Simulation summary

At the LAK with a full core hole on r2SCAN geometries level, an O atom (of a hydroxyl; neighbours Ga at 1.88 Å (which has 4 O), Zn at 2.06 Å (5 O); H at 0.992 Å; 0.99 Å from the defect) at interstitial H (charge +1; as a hydroxyl; nearest metals Zn at 2.3 Å, Ga at 2.4 Å, Zn at 2.8 Å, In at 3.0 Å and Ga at 3.1 Å) in glassy InGaZnO$_{4}$ (remark: such values missed their lab check; a learned potential made the glass; the structure isn't a minimum in HSE06; includes a lasting rearrangement of the glass) shows a defect-induced shift of the same atom's O K-edge onset of 2.11 eV and an O K-edge XAS centroid shift vs. the same atom in the defect-free structure of 0.95 eV.